Gd2Zn2O5 [Pbcn] / DFT (r2SCAN) / ρ<sub>calc</sub>: 7.30 g/cc / decomposition energy (negative if stable): 89 meV atom⁻¹ / cohesive energy of the solid: 5.50 eV per atom
rhombohedral Ti<sub>4</sub>Mn<sub>4</sub>N [R-3m, no. 166], temperature: 300 / Boltzmann equation in PET-OMat, on a structure that the potential relaxed and DFT didn't (remark: without scattering by electrons or spins; metallic, and in good metals electrons carry most of the heat; the lattice part leaves out scattering by electrons, so may be too high) / phononic thermal conductivity κ<sub>ph</sub> parallel to the crystallographic b axis at 300 K from the BTE with a machine learning potential (MLP): 16.26 W/mK / lattice contribution to the c-axis thermal conductivity at 300 K from Boltzmann transport theory with a machine learning potential (MLP): 19.03 W/mK
monoclinic Fe<sub>3</sub>Co<sub>4</sub> [C2/m, no. 12] / DFT (r2SCAN) / ρ<sub>calc</sub>: 8.45 g/cc / decomposition energy (negative if stable): 49 meV atom⁻¹ / cohesive energy of the solid: 4.84 eV per atom / density of states at the Fermi level: 0.53 per eV per atom
CaAlO2 [P21/c] / DFT (r2SCAN) / heat of formation: -2.91 eV per atom
cubic Hf<sub>3</sub>Ti<sub>4</sub>Fe<sub>16</sub>Cu [P-43m, no. 215] / DFT (r2SCAN) / net magnetization: 1.16 Bohr magnetons per atom
YVCo3 [Pmmn] / DFT (r2SCAN) (remark: the magnetic order is undecided) / highest magnetic moment on any atom: 1.84 μ_B / μ_0M_s: 0.00 T / magnitude of the spin polarization at the Fermi level: 0.00 % / energy of the lowest non-ferromagnetic order relative to the ferromagnetic state: -3 meV per magnetic atom
hexagonal Ni<sub>2</sub>MoS<sub>5</sub> [P-6m2, no. 187] / r2SCAN+rVV10 (remark: the magnetic order is undecided) / highest magnetic moment on any atom: 0.41 μ_B / μ_0M_s: 0.09 T / magnitude of the spin polarization at the Fermi level: 1 % / energy of the lowest non-ferromagnetic order relative to the ferromagnetic state: 0.0 meV per magnetic atom
orthorhombic BaCo<sub>2</sub>SnN<sub>2</sub> [Pmmn, no. 59] / DFT (r2SCAN) / ρ<sub>calc</sub>: 5.73 g/cc / decomposition energy (negative if stable): 259 meV atom⁻¹ / cohesive energy of the solid: 4.14 eV per atom / density of states at the Fermi level: 0.08 per eV per atom
orthorhombic BaCu<sub>2</sub>O<sub>3</sub> [Fdd2, no. 43] / DFT (r2SCAN) / highest magnetic moment on any atom: 0.47 μ_B / μ_0M_s: 0.00 T / energy of the lowest non-ferromagnetic order relative to the ferromagnetic state: -5.9 meV per magnetic atom
rhombohedral Sr<sub>3</sub>Mn<sub>2</sub>Sb<sub>2</sub>Te<sub>2</sub> [R-3m, no. 166] / r2SCAN+rVV10 / ρ<sub>calc</sub>: 5.05 g/cc / decomposition energy (negative if stable): 6 meV atom⁻¹ / cohesive energy of the solid: 3.86 eV per atom
orthorhombic Mo<sub>2</sub>O<sub>3</sub> [Pbcn, no. 60], double counting: following, bands: r2scan, kelvin: 600 / r2SCAN+DMFT at 600 K, paramagnetic / DMFT gap in the paramagnetic phase: 0.0 eV / DFT+DMFT mass enhancement factor: 1.35 / Sommerfeld constant per formula unit calculated within DMFT: 4.6 mJ/(mol K²) / maximum single-axis long-lived local moment of the paramagnetic phase from DMFT: 0.20 μ_B / largest instantaneous local magnetic moment along one axis from DMFT: 1.63 μ_B
tetragonal ReFe<sub>16</sub>Al<sub>34</sub> [I4/m, no. 87] / DFT (r2SCAN) / incompressibility: 128 GPa
C14 Laves phase TiFe<sub>2</sub> [P6<sub>3</sub>/mmc, no. 194] / DFT (r2SCAN) / ρ<sub>calc</sub>: 6.64 g/cc / decomposition energy (negative if stable): 7 meV atom⁻¹ / cohesive energy of the solid: 4.88 eV per atom / density of states at the Fermi level: 0.51 per eV per atom
CaRu2Se5 [Pmn21], no spin / DFT (r2SCAN) / heat of formation: -0.90 eV per atom
μ-W<sub>6</sub>Fe<sub>7</sub> / r2SCAN+rVV10 / heat of formation: 0.12 eV per atom
hexagonal Co<sub>3</sub>N [P6<sub>3</sub>22, no. 182] / DFT (r2SCAN) / incompressibility: 203 GPa
Au3BeAl5 [Imm2] / DFT (r2SCAN) / ρ<sub>calc</sub>: 7.78 g/cc / decomposition energy (negative if stable): 48 meV atom⁻¹ / cohesive energy of the solid: 3.93 eV per atom / density of states at the Fermi level: 0.31 per eV per atom
monoclinic Ba<sub>2</sub>Sm<sub>2</sub>MnFe<sub>2</sub>ScO<sub>11</sub> [P2<sub>1</sub>, no. 4] / DFT (r2SCAN) / shear modulus: 63 GPa / elastic modulus (E): 164 GPa
monoclinic PdAs<sub>2</sub>S<sub>4</sub> [P2<sub>1</sub>/c, no. 14] / r2SCAN+rVV10 / heat of formation: -0.22 eV per atom
rhombohedral SnP<sub>2</sub>O<sub>7</sub> [R-3, no. 148] / hybrid DFT (HSE06) / calculated energy band gap: 6.26 eV
tetragonal Cr<sub>5</sub>CoGa<sub>3</sub> [I4mm, no. 107] / DFT (r2SCAN) / average volume per atom: 13.2 A^3/atom
CoRuSi2 [P21], double counting: fixed, bands: pbesol, kelvin: 600 / PBEsol+DMFT at 600 K with a fixed double counting, paramagnetic / DMFT gap in the paramagnetic phase: 0.0 eV / DFT+DMFT mass enhancement factor: 1.47 / Sommerfeld constant per formula unit calculated within DMFT: 10.1 mJ/(mol K²) / maximum single-axis long-lived local moment of the paramagnetic phase from DMFT: 0.35 μ_B / largest instantaneous local magnetic moment along one axis from DMFT: 1.40 μ_B
orthorhombic Sc<sub>4</sub>Si<sub>3</sub> [Pmc2<sub>1</sub>, no. 26] / DFT (r2SCAN) / average volume per atom: 19.1 A^3/atom
CsFeSe2 [C2/c], (100) surface / r2SCAN+rVV10 / γ<sub>surf</sub>: 0.43 J/m^2